compound; space group; system; functional; remark; result
Pt; Fm-3m; vacancy-trapped iodine, vacancies in equilibrium, under 1 bar each of HI and H2, if no compound forms; DFT (r2SCAN); "not checked against measurements; run without spin, though r2SCAN would give the crystal moments"; "log₁₀ c_eq (dissolved I atoms per host atom, T = 100 °C) -40.6; log₁₀ c_eq (dissolved I atoms per host atom, T = 400 °C) -24.4; log₁₀ c_eq (dissolved I atoms per host atom, T = 800 °C) -16.8"
GaN; P6_3mc; Ga PKA, wurtzite structure, bonded to 4 N, 192-atom cell at 0 K, kicked about 3° off [11-20], 33° from pointing at a bonded neighbour, on a line that passes 0.2 Å from the Ga atom 3.2 Å ahead, one trajectory after a recoil of 74 eV; r2SCAN molecular dynamics; the pseudopotentials are a few % off in the closest collision; PKA kinetic energy at t = 651.34 fs 0.45 eV